Cl* on Al/Ni-terminated NiAl(110) with 7.5 CH$_3$* per nm², 0.94 nm² cell; RPBE//rev-vdW-DF2 (remark: the same calculation in rev-vdW-DF2 missed its lab check on clean surfaces; the layer has a lower arrangement that the search missed); binding energy to the surface (negative if bound): -3.08 eV; adsorption energy penalty vs. the clean surface (positive = weaker binding): -0.31 eV
hexafluorobutadiene adsorbed on fluorinated rutile SnO2(110), with 4.7 terminal F and 4.7 bridging F per nm², coverage 0.78 per nm², intact; RPBE-D3//r2SCAN+rVV10 (remark: not checked against measurements; the gap nearly closes, so it's sensitive to the cell and method; depends on the slab's thickness); ΔE$_{ads}$ (negative means binding): -0.67 eV
SiH(CH$_3$)$_3$ adsorbed on I-precovered Mo(110) with 5.3 I atoms per nm², 1.12 nm² cell; rev-vdW-DF2 (remark: this method missed its lab check on clean surfaces); binding energy to the surface (negative if bound): -0.32 eV
I adatom on Al(CH$_3$)-precovered, Al-terminated Al$_3$Ti(110) (5.7 Al(CH$_3$) per nm²), 1.4 nm² cell; optB88-vdW//rev-vdW-DF2 (remark: the same calculation in rev-vdW-DF2 missed its lab check on clean surfaces; the layer has a lower arrangement that the search missed; the search may have missed a lower arrangement of the layer); binding energy to the surface (negative if bound): -2.85 eV; adsorption energy penalty vs. the clean surface (positive = weaker binding): -0.13 eV
Zr(CH3)2Cp2 adsorbed on Si-terminated ZrSi2(021) (axes c < a < b); optB88-vdW//rev-vdW-DF2 (remark: the same calculation in rev-vdW-DF2 missed its lab check); binding energy to the surface (negative if bound): -1.27 eV; formation energy w.r.t. Zr(s) + CH$_4$(g) + H$_2$(g): 9.43 eV
SiH2(NEt2)2 adsorbed on fluorinated β-Ga2O3(010), with 2.9 terminal F and 8.7 bridging F per nm², coverage 0.49 per nm², intact; rev-vdW-DF2//r2SCAN+rVV10 (remark: not checked against measurements; the surface is metastable, as it has a lower form); ΔE$_{ads}$ (negative means binding): -1.89 eV
Ir(acac)3 adsorbed on Ir(211) precovered with 1.1 acac per nm², 1.82 nm² cell, acac: acetylacetonate; RPBE//rev-vdW-DF2 (remark: the same calculation in rev-vdW-DF2 missed its lab check on clean surfaces); binding energy to the surface (negative if bound): 1.03 eV; adsorption energy penalty vs. the clean surface (positive = weaker binding): 1.37 eV
pyridine adsorbed on bare tetragonal SrTiO3(001), TiO2-ended, coverage 0.83 per nm², intact; ωB97M-V//r2SCAN+rVV10 (remark: the real surface's reconstruction is left out); ΔE$_{ads}$ (negative means binding): -1.45 eV
MgCp2 adsorbed on hydroxylated monoclinic HfO2(001), with 7.6 bridging OH per nm², coverage 0.95 per nm², intact; HSE06-D3//r2SCAN+rVV10 (remark: not checked against measurements; partly dissociated, with a bond stretched by over 18%); ΔE$_{ads}$ (negative means binding): -1.42 eV
H$_2$ adsorbed on the Al/Sc-terminated (111) surface of Al$_3$Sc precovered with Al at 16.4 nm⁻², 1.16 nm² cell; r2SCAN+rVV10//rev-vdW-DF2 (remark: the same calculation in rev-vdW-DF2 missed its lab check on clean surfaces); binding energy to the surface (negative if bound): -0.04 eV
ZnEt2 adsorbed on AlN(0001), with OH on three in four of the top Al atoms and H2O on the rest, coverage 1.00 per nm², intact; r2SCAN+rVV10 (remark: not checked against measurements; the slab has an unscreened polarization field; the surface is metastable, as it has a lower form); ΔE$_{ads}$ (negative means binding): -0.81 eV
W(CO)$_6$ on anatase TiO$_2$(101) with a fluorinated surface of 5.2 terminal F and 5.2 bridging F per nm², coverage 0.86 per nm², intact; rev-vdW-DF2//r2SCAN+rVV10 (remark: not checked against measurements; the gap nearly closes, so it's sensitive to the cell and method); ΔE$_{ads}$ (negative means binding): -0.36 eV
HI on CO/Rh(111) at a precoverage of 9.9 CO/nm², 1.01 nm² cell; RPBE//rev-vdW-DF2 (remark: the same calculation in rev-vdW-DF2 missed its lab check on clean surfaces; the layer rearranges into a higher form than its reference, and a lower one may exist); binding energy to the surface (negative if bound): 0.80 eV
Al(CH3CH(CH2)CH3)2(CH3O) adsorbed on Al-terminated D023-ZrAl3(110); r2SCAN+rVV10//rev-vdW-DF2 (remark: the same calculation in rev-vdW-DF2 missed its lab check; some starts fell apart, so it may be short-lived); binding energy to the surface (negative if bound): -2.41 eV; formation energy referenced to solid Al and gas-phase CH$_4$, H$_2$O and H$_2$: 3.88 eV
OH on unpassivated GaSb(110), coverage 0.63 per nm², intact; ωB97M-V//r2SCAN+rVV10 (remark: the same calculation in r2SCAN+rVV10 missed its lab check); ΔE$_{ads}$ (negative means binding): -2.73 eV
WF6 adsorbed on bare Ru(10-10), coverage 1.09 per nm², intact; vdW-DF2 (remark: the same calculation in r2SCAN+rVV10 missed its lab check); ΔE$_{ads}$ (negative means binding): -1.06 eV
SiH3CH3 adsorbed on Si-terminated PtSi(011) (axes b < a < c) precovered with 4.4 PF3 per nm², 1.58 nm² cell; RPBE//rev-vdW-DF2 (remark: the same calculation in rev-vdW-DF2 missed its lab check on clean surfaces; the layer rearranges into a lower form than its reference; the search may have missed a lower arrangement of the layer); binding energy to the surface (negative if bound): 0.12 eV; adsorption energy penalty vs. the clean surface (positive = weaker binding): -0.05 eV
Ti(NMe2)4 adsorbed on fluorinated bixbyite Y2O3(111), with 3.1 bridging F per nm², coverage 0.52 per nm², intact; rev-vdW-DF2//r2SCAN+rVV10 (remark: not checked against measurements); ΔE$_{ads}$ (negative means binding): -1.52 eV
CF$_2$ on the clean diamond(100)-(2×1) surface with symmetric dimers, coverage 0.99 per nm², intact; HSE06-D3//r2SCAN+rVV10 (remark: the same calculation in r2SCAN+rVV10 missed its lab check); ΔE$_{ads}$ (negative means binding): -3.76 eV
SiH2(NHtBu)2 adsorbed on bare Pt(111), coverage 0.60 per nm², intact; r2SCAN+rVV10 (remark: this method missed its lab check; at best metastable, as a reacted form is lower in r2SCAN+rVV10); ΔE$_{ads}$ (negative means binding): -1.06 eV
CH4 adsorbed on α-cristobalite SiO2(101) with 4.9 NH2 per nm², coverage 0.61 per nm², intact; ωB97M-V//r2SCAN+rVV10 (remark: not checked against measurements; the surface is metastable, as it has a lower form); ΔE$_{ads}$ (negative means binding): -0.21 eV
Hacac adsorbed on Co/Si-terminated CoSi2(110), Hacac: acetylacetone (enol); RPBE//rev-vdW-DF2 (remark: the same calculation in rev-vdW-DF2 missed its lab check); binding energy to the surface (negative if bound): 0.18 eV; formation energy (gas-phase references: CH$_4$, H$_2$O, H$_2$): 6.30 eV
NH3 adsorbed on Al/Ru-terminated RuAl(110); rev-vdW-DF2 (remark: this method missed its lab check); binding energy to the surface (negative if bound): -1.07 eV
Co(Me-amd)2 adsorbed on Co/Si-terminated CoSi(100) precovered with 3.8 I per nm², 1.56 nm² cell, Me-amd: N,N'-dimethylacetamidinate; optB88-vdW//rev-vdW-DF2 (remark: the same calculation in rev-vdW-DF2 missed its lab check on clean surfaces; the search may have missed a lower arrangement of the layer); binding energy to the surface (negative if bound): -4.98 eV; adsorption energy penalty vs. the clean surface (positive = weaker binding): -0.08 eV